Computed values

H-terminated Si(100)-(2×1) (one H per dimer atom), gain peak (mostly the C-C stretch of CH bonded to two C and Ru) in the infrared difference spectrum (after less before, reacting groups only, field normal to the surface, 20 cm-1 line width) of the step Si-H* + Ru(EtCp)(dmpd) → Si-Ru(EtCp)* + Hdmpd (dmpd = 2,4-dimethylpentadienyl), in-plane cell area of 1.2 nm²
functional: r2SCAN+rVV10
remark: the product may have lower forms
harmonic wavenumber: 1382 cm-1

α-cristobalite SiO2(101) with 4.9 single silanols per nm², band of the rock of CH3 bonded to Si (the 3rd highest in wavenumber of 3 such; one mode per cell) at the reacting site before the step O-SiMe3* + InMe3 → O-InMe2* + SiMe4 (earlier: SiMe3(NMe2) binds at O-H and loses NMe2 as HNMe2), 1.6 nm² cell
functional: rev-vdW-DF2
remark: such values missed their lab check in r2SCAN+rVV10; less sure, as it couples to atoms that were held
harmonic wavenumber: 659 cm-1

amorphous HfO2 with 6.7 OH per nm², band of the Hf-Cl stretch of Cl bonded to Hf (mixed with the antisymmetric Hf-O stretch of OH bonded to two Hf; 2 modes per cell) at the reacting site before the step O-HfCl3* + H2O → O-HfCl2(OH)* + HCl (earlier: HfCl4 binds at O-H and loses Cl as HCl), 1.2 nm² cell
functional: r2SCAN+rVV10
remark: such values missed their lab check in r2SCAN+rVV10; one small patch, and a learned potential made the glass; less sure, as it couples to atoms that were held
harmonic wavenumber (intensity-weighted mean): 372 cm-1
harmonic wavenumber with D in place of H: 357 cm-1

amorphous InGaZnO₄ surface model (OH coverage = 6.9 nm⁻²), band of the symmetric Sn-C stretch of CH3 bonded to Sn (one mode per cell) at the reacting site before the step O-SnMe3* + H2O → O-SnMe2(OH)* + CH4 (earlier: SnMe4 binds at O-H and loses Me as CH4), in-plane cell area of 1.2 nm²
functional: r2SCAN+rVV10
remark: such values missed their lab check in r2SCAN+rVV10; one small patch, and a learned potential made the glass
harmonic wavenumber: 503 cm-1
harmonic wavenumber with D in place of H: 458 cm-1

bare Ru(0001), band of the wag of CH2 bonded to C and Ru (one mode per cell) at the reacting site after the step Pt(MeCp)Me3 → C9H15Pt* + H* (Pt(MeCp)Me3 dissociates at a C-H bond of the ring's methyl), 1.0 nm² cell
functional: r2SCAN+rVV10
remark: such values missed their lab check in r2SCAN+rVV10; the product may have lower forms
harmonic wavenumber: 930 cm-1
harmonic wavenumber with D in place of H: 741 cm-1

(0001) face of beta-Si₃N₄ carrying 6.0 NH₂ sites and 6.0 NH sites per nm², band of the bend of NH bonded to two Si (2 modes per cell) at the reacting site before the step Ru(chd)(CO)3 → Ru(chd)(CO)2* + CO (chd = 1,3-cyclohexadiene), in-plane cell area of 1.5 nm²
functional: rev-vdW-DF2
remark: such values missed their lab check in r2SCAN+rVV10
harmonic wavenumber (intensity-weighted mean): 1191 cm-1